Computed values

Crystal & Case & Functional & Remark & Result \\
\hline
reaction MoCp(CO)2(NO)* + O* → MoCp(CO)(NO)* + CO2* on Mo(110) & - & harmonic transition-state theory on optB88-vdW//rev-vdW-DF2 & the same calculation in rev-vdW-DF2 missed its lab check on barriers; only an estimate, as no saddle converged & log10 of the forward rate coefficient in s⁻¹ per surface site at 200 °C, for unit coverages of the reactants -10.1; log10 of the forward rate coefficient in s⁻¹ per surface site at 300 °C, for unit coverages of the reactants -6.0; log10 of the forward rate coefficient in s⁻¹ per surface site at 400 °C, for unit coverages of the reactants -3.0; log10 of the reverse reaction rate per site in s⁻¹ at unit coverages and 300 °C 6.4 \\
low-density a-InGaZnO₄ (ρ = 5.24 g/cm³) & Ga atom (bonded to 4 O; 3.78 Å from the defect) at interstitial H (charge +1; as a hydroxyl; nearest metals Zn at 2.4 Å, Zn at 2.4 Å, In at 2.7 Å, In at 2.7 Å and In at 2.7 Å) & HSE06 on r2SCAN geometries & such values missed their lab check; a learned potential made the glass & nuclear quadrupole coupling constant C_Q of ⁷¹Ga 13.8 MHz \\